Simulation summary

| Compound | Symmetry | Method | Result |
|---|---|---|---|
| BaSeO3 (barium selenite) | Cc | r2SCAN | maximum thickness-extensional electromechanical coupling k_t² 16.5 %; maximum longitudinal piezoelectric strain coefficient 69.8 pC/N; maximum longitudinal piezoelectric constant e33 1.02 C/m2; maximum effective transverse piezoelectric coefficient e31,f 0.97 C/m2; highest longitudinal piezoelectric g constant 454.4 mV m/N; maximum energy harvesting figure of merit e31,f²/ε 6.4 GPa |
| ZnMgNBr | Pna21 | r2SCAN | maximum thickness-extensional electromechanical coupling k_t² 8.4 %; maximum longitudinal piezoelectric strain coefficient 9.7 pC/N; maximum longitudinal piezoelectric constant e33 0.67 C/m2; maximum effective transverse piezoelectric coefficient e31,f 0.20 C/m2; highest longitudinal piezoelectric g constant 112.3 mV m/N; maximum energy harvesting figure of merit e31,f²/ε 0.5 GPa |
| BaGa2SiS6 | P1 | r2SCAN | maximum thickness-extensional electromechanical coupling k_t² 3.9 %; maximum longitudinal piezoelectric strain coefficient 13.5 pC/N; maximum longitudinal piezoelectric constant e33 0.60 C/m2; maximum effective transverse piezoelectric coefficient e31,f 0.35 C/m2; highest longitudinal piezoelectric g constant 124.0 mV m/N; maximum energy harvesting figure of merit e31,f²/ε 1.1 GPa |
| CuCaLiSiS4 | I-4 | r2SCAN | maximum thickness-extensional electromechanical coupling k_t² 3.7 %; maximum longitudinal piezoelectric strain coefficient 12.1 pC/N; maximum longitudinal piezoelectric constant e33 0.61 C/m2; maximum effective transverse piezoelectric coefficient e31,f 1.12 C/m2; highest longitudinal piezoelectric g constant 101.5 mV m/N; maximum energy harvesting figure of merit e31,f²/ε 9.6 GPa |
| lithium lanthanum aluminum selenide Li2LaAlSe4 | I-42m | r2SCAN | maximum thickness-extensional electromechanical coupling k_t² 0.0 %; maximum longitudinal piezoelectric strain coefficient 0.9 pC/N; maximum longitudinal piezoelectric constant e33 0.04 C/m2; maximum effective transverse piezoelectric coefficient e31,f 0.33 C/m2; highest longitudinal piezoelectric g constant 6.4 mV m/N; maximum energy harvesting figure of merit e31,f²/ε 0.7 GPa |
| SiO2 | I-42d | r2SCAN | maximum thickness-extensional electromechanical coupling k_t² 0.7 %; maximum longitudinal piezoelectric strain coefficient 2.3 pC/N; maximum longitudinal piezoelectric constant e33 0.13 C/m2; maximum effective transverse piezoelectric coefficient e31,f 0.21 C/m2; highest longitudinal piezoelectric g constant 68.6 mV m/N; maximum energy harvesting figure of merit e31,f²/ε 1.2 GPa |
| Ba2TiO4 (barium orthotitanate) | Fmm2 | r2SCAN | maximum thickness-extensional electromechanical coupling k_t² 28.8 %; maximum longitudinal piezoelectric strain coefficient 59.2 pC/N; maximum longitudinal piezoelectric constant e33 5.13 C/m2; maximum effective transverse piezoelectric coefficient e31,f 3.93 C/m2; highest longitudinal piezoelectric g constant 72.7 mV m/N; maximum energy harvesting figure of merit e31,f²/ε 18.6 GPa |
| RbNbO3 (rubidium niobate) | P4mm | r2SCAN | maximum thickness-extensional electromechanical coupling k_t² 15.9 %; maximum longitudinal piezoelectric strain coefficient 33.6 pC/N; maximum longitudinal piezoelectric constant e33 1.18 C/m2; maximum effective transverse piezoelectric coefficient e31,f 1.08 C/m2; highest longitudinal piezoelectric g constant 437.5 mV m/N; maximum energy harvesting figure of merit e31,f²/ε 12.3 GPa |
| Al2Ti2SnSi2O13 | P312 | r2SCAN | maximum thickness-extensional electromechanical coupling k_t² 0.0 %; maximum longitudinal piezoelectric strain coefficient 0.1 pC/N; maximum longitudinal piezoelectric constant e33 0.04 C/m2; maximum effective transverse piezoelectric coefficient e31,f 0.19 C/m2; highest longitudinal piezoelectric g constant 0.7 mV m/N; maximum energy harvesting figure of merit e31,f²/ε 0.3 GPa |
| LaBiFe2O6 | R3 | r2SCAN+U, with HSE06's ε∞ | maximum thickness-extensional electromechanical coupling k_t² 16.1 %; highest longitudinal piezoelectric g constant 44.1 mV m/N; maximum energy harvesting figure of merit e31,f²/ε 4.9 GPa; maximum thickness-shear mode (TSM) coupling k² 9.3 % |
| SrGaAsTe | Cmc21 | r2SCAN | maximum thickness-extensional electromechanical coupling k_t² 5.4 %; maximum longitudinal piezoelectric strain coefficient 15.3 pC/N; maximum longitudinal piezoelectric constant e33 0.62 C/m2; maximum effective transverse piezoelectric coefficient e31,f 0.34 C/m2; highest longitudinal piezoelectric g constant 101.0 mV m/N; maximum energy harvesting figure of merit e31,f²/ε 0.8 GPa |
| scandium aluminum nitride ScAl3N4 | Pmn21 | r2SCAN | maximum thickness-extensional electromechanical coupling k_t² 12.8 %; maximum longitudinal piezoelectric strain coefficient 11.9 pC/N; maximum longitudinal piezoelectric constant e33 2.04 C/m2; maximum effective transverse piezoelectric coefficient e31,f 1.68 C/m2; highest longitudinal piezoelectric g constant 87.8 mV m/N; maximum energy harvesting figure of merit e31,f²/ε 23.5 GPa |
| NaFeO2 | Pna21 | PBEsol+U | maximum thickness-extensional electromechanical coupling k_t² 5.5 %; maximum longitudinal piezoelectric strain coefficient 12.4 pC/N; maximum longitudinal piezoelectric constant e33 0.67 C/m2; maximum effective transverse piezoelectric coefficient e31,f 0.78 C/m2; highest longitudinal piezoelectric g constant 143.8 mV m/N; maximum energy harvesting figure of merit e31,f²/ε 7.7 GPa |
| CuMg2AlS4 | Pmn21 | r2SCAN | maximum thickness-extensional electromechanical coupling k_t² 2.1 %; maximum longitudinal piezoelectric strain coefficient 5.8 pC/N; maximum longitudinal piezoelectric constant e33 0.41 C/m2; maximum effective transverse piezoelectric coefficient e31,f 0.40 C/m2; highest longitudinal piezoelectric g constant 85.2 mV m/N; maximum energy harvesting figure of merit e31,f²/ε 2.5 GPa |
| GaMgBaNaSe4 | I-4 | r2SCAN | maximum thickness-extensional electromechanical coupling k_t² 3.0 %; maximum longitudinal piezoelectric strain coefficient 14.0 pC/N; maximum longitudinal piezoelectric constant e33 0.39 C/m2; maximum effective transverse piezoelectric coefficient e31,f 0.89 C/m2; highest longitudinal piezoelectric g constant 133.8 mV m/N; maximum energy harvesting figure of merit e31,f²/ε 7.4 GPa |
| TaTiBaKO6 | R3m | r2SCAN | maximum thickness-extensional electromechanical coupling k_t² 51.8 %; maximum longitudinal piezoelectric constant e33 9.95 C/m2; maximum effective transverse piezoelectric coefficient e31,f 20.53 C/m2; highest longitudinal piezoelectric g constant 82.9 mV m/N; maximum energy harvesting figure of merit e31,f²/ε 140.6 GPa; hydrostatic piezoelectric coefficient dh 30.4 pC/N |
| P-phase sodium niobium oxide | Pbcm | a symmetry test for piezoelectricity | maximum thickness-extensional electromechanical coupling k_t² 0.0 %; maximum longitudinal piezoelectric strain coefficient 0.0 pC/N; absolute value of the piezoelectric charge constant d33 along the c axis 0.0 pC/N; maximum longitudinal piezoelectric constant e33 0.00 C/m2; maximum effective transverse piezoelectric coefficient e31,f 0.00 C/m2; highest longitudinal piezoelectric g constant 0.0 mV m/N |
| barium hafnium titanium oxide Ba3HfTi2O9 | P-3m1 | a symmetry test for piezoelectricity | maximum thickness-extensional electromechanical coupling k_t² 0.0 %; maximum longitudinal piezoelectric strain coefficient 0.0 pC/N; absolute value of the piezoelectric charge constant d33 along the c axis 0.0 pC/N; maximum longitudinal piezoelectric constant e33 0.00 C/m2; maximum effective transverse piezoelectric coefficient e31,f 0.00 C/m2; highest longitudinal piezoelectric g constant 0.0 mV m/N |
| Al2CTe | Pna21 | r2SCAN | maximum thickness-extensional electromechanical coupling k_t² 0.0 %; maximum longitudinal piezoelectric strain coefficient 0.7 pC/N; maximum longitudinal piezoelectric constant e33 0.08 C/m2; maximum effective transverse piezoelectric coefficient e31,f 0.13 C/m2; highest longitudinal piezoelectric g constant 5.4 mV m/N; maximum energy harvesting figure of merit e31,f²/ε 0.1 GPa |
| barium niobium oxide Ba3NbO6 | P1 | r2SCAN, with HSE06's ε∞ | maximum thickness-extensional electromechanical coupling k_t² 3.5 %; highest longitudinal piezoelectric g constant 63.4 mV m/N; maximum energy harvesting figure of merit e31,f²/ε 3.6 GPa; maximum thickness-shear mode (TSM) coupling k² 5.2 % |
| BN | F-43m | r2SCAN | maximum thickness-extensional electromechanical coupling k_t² 2.0 %; maximum longitudinal piezoelectric strain coefficient 1.2 pC/N; maximum longitudinal piezoelectric constant e33 1.12 C/m2; maximum effective transverse piezoelectric coefficient e31,f 0.97 C/m2; highest longitudinal piezoelectric g constant 18.8 mV m/N; maximum energy harvesting figure of merit e31,f²/ε 15.2 GPa |